Simulation summary

| formula | case | method | result |
|---|---|---|---|
| gaseous MoO2(OH) | name: hydroxodioxomolybdenum | ωB97X-D3(BJ) | distance from the Mo centre to the nearest ligand O atom 1.677 Å; maximum Mo–O distance (central atom to ligand) 1.876 Å; smallest O–Mo–O bond angle 113 °; widest O–Mo–O angle 120 ° |
| gaseous MoO2Cl2(OMe2) | name: dichloro(dimethyl ether)dioxomolybdenum | ωB97X-D3(BJ) | distance from the Mo centre to the nearest ligand O atom 1.657 Å; maximum Mo–O distance (central atom to ligand) 2.454 Å; distance between the central Mo atom and a coordinating Cl atom 2.277 Å; Cl–Mo–Cl valence angle 124 °; θ_min(Cl–Mo–O) 78 °; widest Cl–Mo–O angle 114 ° |
| gaseous MoO(OEt)⁺ | triplet, cation of: ethoxooxomolybdenum | ωB97X-D3(BJ) | distance from the Mo centre to the nearest ligand O atom 1.631 Å; maximum Mo–O distance (central atom to ligand) 1.815 Å; O–Mo–O valence angle 130 ° |
| gaseous MoOCl(OH) | name: chloro(hydroxo)oxomolybdenum | ωB97X-D3(BJ) | distance from the Mo centre to the nearest ligand O atom 1.650 Å; maximum Mo–O distance (central atom to ligand) 1.887 Å; Mo-Cl internuclear distance 2.284 Å; θ_min(Cl–Mo–O) 115 °; widest Cl–Mo–O angle 117 °; O–Mo–O valence angle 128 ° |
| gaseous MoO2HCl⁺ | doublet, rearranged, cation of: chlorohydridodioxomolybdenum | ωB97X-D3(BJ) | shortest Mo–O distance 1.623 Å; Mo-H internuclear distance 2.654 Å; Mo-Cl internuclear distance 2.176 Å |
| gaseous [MoO2Cl2]2 | - | PBE0-D3(BJ) | d_min(Mo-O), central atom to ligand 1.655 Å; d_max(Mo-O), center to ligand 1.675 Å; Mo-Cl bond length (central atom to ligand) 2.243 Å; partial charge on the central Mo from IAO population analysis 1.57 e; Bader partial charge on the Mo centre 2.50 e; intramolecular distance between the two central atoms 3.820 Å |
| gaseous MoOCl(OMe)⁻ | doublet, anion of: chloro(methoxo)oxomolybdenum | ωB97X-D3(BJ) | distance from the Mo centre to the nearest ligand O atom 1.678 Å; maximum Mo–O distance (central atom to ligand) 1.938 Å; Mo-Cl internuclear distance 2.353 Å; θ_min(Cl–Mo–O) 118 °; widest Cl–Mo–O angle 120 °; O–Mo–O valence angle 122 ° |
| gaseous MoO(acac)⁻ | singlet, anion of: (acetylacetonato)oxomolybdenum | ωB97X-D3(BJ) | distance from the Mo centre to the nearest ligand O atom 1.688 Å; maximum Mo–O distance (central atom to ligand) 1.950 Å; smallest O–Mo–O bond angle 98 °; widest O–Mo–O angle 131 ° |
| gaseous MoO2Cl2(OH2) | name: aquadichlorodioxomolybdenum | ωB97X-D3(BJ) | distance from the Mo centre to the nearest ligand O atom 1.653 Å; maximum Mo–O distance (central atom to ligand) 2.426 Å; distance between the central Mo atom and a coordinating Cl atom 2.295 Å; Cl–Mo–Cl valence angle 128 °; θ_min(Cl–Mo–O) 76 °; widest Cl–Mo–O angle 111 ° |